Computed values

Ba$_{2}$ZnAsP [Ima2] by WC → energy of mixing ΔE$_{mix}$ (reference states: Ba$_{2}$ZnAs$_{2}$ and Ba$_{2}$ZnP$_{2}$, both in space group Ibam) 3.161 meV per atom